{"formula": "α-SnS", "sg": "Pnma", "xc": "r²SCAN", "remark": "doubtful: it includes the strain energy of another functional's geometry", "formation energy [eV per atom]": -0.49, "measured": "formation enthalpy -100 kJ/mol (298 K)"}
{"formula": "Cr2CO (11-20)", "sg": "P-6m2", "case": "8.2-Å-thick slab", "xc": "GGA-PBE", "remark": "doubtful", "mean distance to the nearest neighbour [Å]": 1.967, "distance between the film's outermost nuclei [Å]": 6.853, "shortest distance between two atoms [Å]": 1.919}
{"formula": "AuCrO2", "sg": "R-3m", "case": "neutral missing Cr atom, supercell size: 28 atoms", "xc": "GGA-PBE", "mean outward shift of the defect site's first shell of neighbours [Å]": 0.241, "largest shift of a host atom [Å]": 0.262}
{"formula": "In (10-10)", "sg": "P6_3/mmc", "case": "11.4-Å-thick slab", "xc": "r²SCAN", "work function [eV]": 3.93, "measured": "In (phase not stated): work function 4.12 eV (polycrystal or average over low-index faces)"}